Computed values

Task: estimate the ωB97M-V/SMD//B3LYP-D4 result for aqueous-phase scission of the titanium–oxygen bond in Ti(OH)₂F-OTi(OH)₃ (a molecular model for TiO₂) by HCl (3 further explicit waters, etchant at 1 mol/L, its parts already together, a path on which the metal first binds the new group) (remark: this method missed its lab check; a lower path may exist; the metal has fewer neighbors than in many solids, so may react far more easily than its film; the metal may hold too few waters; ωB97M-V's barriers on metals are below measured ones; forms with a further bridge, which can be much lower, were left out).
Answer: gas-phase electronic energy component of the Gibbs free energy of activation at 25 °C 74.9 kJ/mol, continuum solvation contribution to the Gibbs energy of activation at 25 °C -25.1 kJ/mol, thermal enthalpy contribution to the Gibbs free energy of activation at 25 °C 0.9 kJ/mol and entropic contribution (−TΔS‡) to the Gibbs free energy of activation at 25 °C -2.4 kJ/mol

Q: What does DFT-r2SCAN give for titanium in place of an ruthenium atom in amorphous Ru₅₀Zr₅₀ (mean over sites) (remark: not checked against measurements; a learned potential made the glass; some hops differ from the host atom's; sites were chosen for an easy hop of the host's atom)?
A: The binding energy to a neighboring Ru vacancy (positive = attractive) is -0.44 eV.

Q: What does PBEsol on rescaled r2SCAN geometries give for cleavage through a sheet of Al on Cu sites in the (100) plane of Cu in Fm-3m (3.92 Al per nm² or 1 per 4 primitive cells of the plane, neutral cell, cut between atomic planes 1.79 Å apart) (remark: not checked against measurements)?
A: The change in the work of rigid separation from the pure host value, per aluminum atom is -0.10 eV, the critical stress σc for rigid cleavage, estimated at the r²SCAN peak-stress opening is 24.1 GPa and the relative change in cohesive strength vs. the pure crystal (estimated at the r2SCAN peak-stress separation) is -3.3 %.

Q: What does DFT-r2SCAN give for niobium in place of an ruthenium atom in amorphous Ru₃₇Ta₃₇N₂₆ (mean over sites) (remark: not checked against measurements; a learned potential made the glass; only 1 site gave a value; sites were chosen for an easy hop of the host's atom)?
A: The binding energy to a neighboring Ru vacancy (positive = attractive) is 0.00 eV.

Q: What does rev-vdW-DF2//r2SCAN+rVV10 give for the etch step (*Ge)GeF3 + HF(g) + NH3(g) → *GeH + GeF4(g) + NH3(g) (HF breaking the last Ge-Ge back bond, with NH3 as the proton's relay; once the site has reacted with 2 HF) on Ge(111), with one H on each top Ge atom (1.25 nm² cell) (remark: not checked against measurements; may include the relief of strain in an etched pit)?
A: The energy of reaction for infinitely separated reactants and products is 0.34 eV, the adsorbed product complex energy with respect to the isolated reactants is -0.09 eV and the product desorption energy (total for both gas molecules) is 0.43 eV.

Q: What does DFT-r2SCAN give for a freestanding [100]-oriented nanowire, 0.82 nm in diameter, of HfSi₂ in Cmcm, No. 63 (12 atoms per repeat, as Hf4Si8) (remark: this method missed its lab check on elements' work functions; partly reconstructed from the ideal cut)?
A: The work function Φ is 4.17 eV.

Q: What does rev-vdW-DF2 give for an ordered monolayer of the carboxylic acid C13H26O2 (R-COOH → RCOO* + ½ H2, R = dodecyl) on adsorbate-free Al(111) surface (3.63 molecules per nm², 1 per cell)?
A: The tail gauche bond count is 0 per cell, the number of adsorbate–surface bonds averaged over the molecules is 2 per molecule and the avg. bond length, adsorbate O to substrate Al is 1.92 Å.

Task: estimate the rev-vdW-DF2//r2SCAN+rVV10 result for the etch step HCl(g) → Cl (on 1 In) + H (on 1 O) (HCl splitting its H-Cl bond, starting over In and O) on F-covered bixbyite In₂O₃(111) with 10.1 F atoms per nm² (1.78 nm² cell) (remark: not checked against measurements; the surface has many forms, and lower ones may exist).
Answer: ΔE_ads before reaction (negative if bound) -0.34 eV and energy change from the separated reactants to the product -0.68 eV

Q: What does harmonic transition-state theory on RPBE//rev-vdW-DF2 give for the elementary step Ru(CH₂CHCHCH₂)(CO)₃* → Ru(CO)₃* + CH₂CHCHCH₂* on Ru(0001) at an H precoverage of 10.1 nm⁻² (1.59 nm² cell) (remark: the barrier may be too high, as the path starts above the reactants' lowest state; the search may have missed a lower arrangement of the layer; no saddle was found on the path; may be too fast, as any rise to the separated fragments isn't counted)?
A: The decadic logarithm of the reactive sticking coefficient at 300 °C in the absence of blocking by the layer is -3.8.

Task: estimate the HISS result for a pair made of a cadmium-on-gallium substitution and a cadmium-on-gallium substitution (CdGa–CdGa) in GaN (net spin 1 μB at charge -1 and 0 μB at charge -2) (remark: the pair isn't bound at some charges; such barriers missed their lab check, and real ones can be far lower).
Answer: classical electron-capture energy barrier from the crossing of the configuration-coordinate curves, initial charge -1 1.28 eV, Marcus electron-capture barrier, q = -1 1.72 eV and Marcus barrier for hole capture in charge state -2 0.60 eV

Task: estimate the harmonic transition-state theory on rev-vdW-DF2 result for the reaction CH3OH* → CH3O* + H* on Ir(111) precovered with 1.9 (Cp) per nm² (1.61 nm² cell) (remark: this method missed its lab check on clean surfaces' barriers; the layer has a lower arrangement that the search missed; any barrier to entering the layer is left out).
Answer: decadic logarithm of the reactive sticking coefficient at 300 °C in the absence of blocking by the layer -3.4

Task: estimate the transition-state theory on PBEsol with r2SCAN+rVV10's prefactor result for a single Pt adatom on Ta(110) under 1.5% of biaxial compression (remark: not checked against measurements).
Answer: single-path hopping rate in the most favorable direction at 25 °C 12 s⁻¹, single-path hopping rate in the most favorable direction at 100 °C 1900 s⁻¹, single-path hopping rate in the most favorable direction at 250 °C 630000 s⁻¹ and single-path hopping rate in the most favorable direction at 400 °C 1.6e+07 s⁻¹

Q: What does r2SCAN on HSE06 geometries give for a molybdenum-on-aluminum substitution (MoAl) in alpha-Al₂O₃ (charge 0, spin 3/2, about C3 symmetry, nucleus: Al with 6 O at 1.84 to 2.02 Å, 2.7 Å from the atom with the most spin)?
A: The e²qQ/h of ²⁷Al is 3.54 MHz and the ∫(ρ↑ − ρ↓) dV over the atom's Voronoi cell is 0.004 electrons.

Q: What does RPBE//rev-vdW-DF2 give for acac adsorbed on Al-terminated RuAl(100) precovered with 7.4 Al per nm² (1.61 nm² cell, acac: acetylacetonate) (remark: the same calculation in rev-vdW-DF2 missed its lab check on clean surfaces)?
A: The ΔE_form with CH₄, H₂O and H₂ gases as the energy reference is 4.73 eV.

Q: What does DFT (LDA) give for MoSSe (S-Mo-Se upward) sliding atop MoSSe (Se-Mo-S upward) from AbA BcB to AbA CaC stacking (under a vertical pressure of 4 GPa, sites lettered from the bottom, anions in capitals) (remark: the same calculation in r2SCAN+rVV10 missed its lab check)?
A: The shear domain wall width (Frenkel-Kontorova model) is 2.26 nm.

Task: estimate the CCSD(T)//ωB97X-D3(BJ) result for the SnCl₃⁻ + SiH₃O channel of dissociative attachment to SnCl₃(OSiH₃) in the gas phase (remark: not checked against measurements).
Answer: thermodynamic threshold energy at 0 K -0.15 eV

Q: What does ωB97M-V/SMD//B3LYP-D4 give for the second transition state for hydrolysis of the Ga–As bond in the GaAs cluster model Ga(OH)₂(H₂O)-AsH₂ in water (3 further explicit waters, in pure water, hydrolysis; at this point: Ga-As breaks)?
A: The Wiberg bond index of the Ga–As bond to the leaving group is 0.32, the q_IAO(central Ga) is 1.25 e and the IAO charge on the leaving As is 0.25 e.

Q: What does DFT-r2SCAN give for As_Se at the Zn core of the 30° Shockley partial dislocation in ZnSe in F-43m, No. 216 (Burgers vector 1/6⟨112⟩, line along ⟨110⟩, glide plane (111), core structure: glide set, unreconstructed, one defect per 16.0 Å of line)?
A: The shortest bond length of As at the dislocation core in the -1 charge state is 2.31 Å, the Löwdin charge on As at the dislocation core in charge state -1 is -1.45 e, the lowest-energy site to core center distance (q = -1) is 2.2 Å and the excess Voronoi volume of its most stable site in the clean dislocation core, for charge state -1 is 3.5 %.

Task: estimate the RPBE on r2SCAN geometries result for the W primary knock-on atom (PKA) in WSe₂ (2H polytype, bonded to 6 Se, 150-atom cell at 0 K, at r2SCAN+rVV10's lattice, kicked about 3° off the line of one of its bonds, towards that neighbour, 3° from pointing at a bonded neighbour, 131° from the c axis, on a line that passes 0.1 Å from the Se atom 2.5 Å ahead, one trajectory after a recoil of 17.2 eV) (remark: not checked against measurements).
Answer: trajectory maximum of E_pot − E_pot(perfect crystal) 14.61 eV

Q: What does DFT-PBEsol give for the band of the symmetric stretch of H bonded to Ge and Si (one mode per cell) at the reacting site after the step Ge2H6(g) → Ge2H5* + H* (at the two atoms of one dimer (bare Si and bare Ge)) on Si(001)-2×1 surface without adsorbates (2.4 nm² cell) (remark: the product may have lower forms)?
A: The harmonic normal-mode frequency is 896 cm⁻¹.

Q: What does B3LYP-D4/C-PCM give for the cleavage of the Zr-O bond in ZrF₃-OSi(OH)₃ (a model cluster for Zr silicate) by aqueous H₃PO₄ (3 further explicit waters, etchant at 1 mol/L, a path on which the metal first binds the new group) (remark: this method missed its lab check; the metal has fewer neighbors than in many solids, so may react far more easily than its film; the metal may hold too few waters; ωB97M-V's barriers on metals are below measured ones; forms with a further bridge, which can be much lower, were left out)?
A: The Gibbs free energy at 25 °C of the upper point relative to the lower point (points taken from the ωB97M-V barrier) is 40.0 kJ/mol.

Q: What does G0W0@ωB97X-D3(BJ)//ωB97X-D3(BJ) give for gaseous MoCl3(OEt) (name: trichloro(ethoxo)molybdenum) (remark: not checked against measurements)?
A: The binding energy of the occupied level numbered 13 from the HOMO, degenerate sets counted once is 13.4 eV, the binding energy of the occupied level numbered 14 from the HOMO, degenerate sets counted once is 13.5 eV, the binding energy of the occupied level numbered 15 from the HOMO, degenerate sets counted once is 14.5 eV, the binding energy of the occupied level numbered 16 from the HOMO, degenerate sets counted once is 15.8 eV, the binding energy of the occupied level numbered 17 from the HOMO, degenerate sets counted once is 16.8 eV and the binding energy of the occupied level numbered 18 from the HOMO, degenerate sets counted once is 17.2 eV.

Task: estimate the DFT-HSE06 result for a regular Si atom (as a self-trapping site) near the interface of SiO2 on Si(001) (model 4) (2.9 Å into the amorphous SiO2 from interface 1, at a site bonded to 4 O) (remark: one site in one model).
Answer: integrated spin density in charge state 0 0.00 Bohr magnetons

Task: estimate the r2SCAN with semicore states result for a Ga atom (bonded to 4 O at 1.85 to 1.89 Å) (the 3rd highest in coupling of 3 such) in amorphous indium-gallium oxide (1:5 In:Ga) (defect-free, quenched sample 7) (remark: such values missed their lab check; a learned potential made the glass).
Answer: C_Q(⁷¹Ga) 10.5 MHz

Q: What does PBE0-D3(BJ)//ωB97X-D3(BJ) give for the bimolecular gas-phase exchange GaH₂(CH₃) + BH₃ → GaH₃ + BH₂CH₃ (remark: not checked against measurements)?
A: The ΔrH(298 K) is -26.1 kJ/mol.

Task: estimate the r2SCAN+rVV10 result for the ligand transfer F* + BF2Cl → Cl* + BF3, which hands Cl to a top Li atom (originally bonded to 5 F) on (100)-oriented LiF surface (1.18 nm² cell).
Answer: zero-point energy change upon adsorption prior to reaction 0.01 eV

Q: What does DFT-r2SCAN give for W dissolved in Au in Fm-3m, No. 225 (remark: this method missed its lab check on differences between solutes)?
A: The Q_vac (equilibrium, from the most stable site) is 1.83 eV.

Q: What does rev-vdW-DF2 give for the band of the antisymmetric C-H stretch of CH3 bonded to C (4 modes per cell) at the reacting site before the step O-AlMe(OiPr)* + H2O → O-Al(OH)(OiPr)* + CH4 (earlier: AlMe2(OiPr) monomer binds at O-H and loses Me as CH4) on amorphous InGaZnO4 with 6.9 OH per nm² (1.2 nm² cell) (remark: such values missed their lab check in r2SCAN+rVV10; one small patch, and a learned potential made the glass)?
A: The intensity-weighted average harmonic wavenumber is 3009 cm⁻¹.

Q: What does r2SCAN+rVV10 give for a top Sn atom (originally bonded to 5 O and 1 F) carrying 2 Me2amd (the surface has 2 F fewer; Me2amd = N,N'-dimethylacetamidinate) on fluorinated rutile SnO₂(110) surface with F coverage of 9.3 nm⁻² (1.29 nm² cell) (remark: a state may be metastable; sensitive to the slab's thickness)?
A: The net Bader charge on the Sn atom is 2.52 e, the summed ligand Bader charge is -0.80 e, the Δz(Sn), outward positive is 0.34 Å, the smallest bond length linking the tin atom to the surface is 2.10 Å and the number of surface bonds retained by the Sn atom is 5.

Q: What does r2SCAN with half a core hole give for an O atom (neighbours Zn at 1.86 Å (which has 4 O), Zn at 1.88 Å (4 O), Zn at 1.91 Å (4 O)) in amorphous Ga-Zn oxide (Ga:Zn = 1:2) (defect-free, quenched sample 6, 1 eV broadening, energy scale calibrated to ZnO's measured peak) (remark: such values missed their lab check; a learned potential made the glass)?
A: The E_onset (O K-edge, σ = 0.25 Mb) is 531.41 eV, the normalized first moment of the O K-edge XAS spectrum over 528–548 eV is 538.84 eV, the O K-edge XANES peak energy (peak 1 of 2) is 536.2 eV and the O K-edge photoabsorption peak location (no. 2 of 2) is 538.1 eV.

Q: What does HSE06 (partly with r2SCAN force constants) + T-matrix and Boltzmann transport give for an aluminum interstitial defect (Alᵢ) in c-BP (charge +2, 1 unpaired electron, no free-carrier scattering, 1e20 defects/cm³) (remark: the same calculation in r2SCAN missed its lab check on dopants that give free carriers; leaves out scattering by the defect's spin or reorientation; from a small supercell, whose images affect the defect strongly; the force constants are rough)?
A: The LTC at 300 K with the defect modelled as massless and altering only the interatomic force constants is 298 W/mK.

Task: estimate the r2SCAN-D4//ωB97X-D3(BJ) result for the gas-phase ligand exchange Ru(CH3)Cp(CO)2 + SiH3N(CH3)2 → Ru(N(CH3)2)Cp(CO)2 + SiH3CH3 (remark: not checked against measurements).
Answer: ΔrH(298 K) 52.2 kJ/mol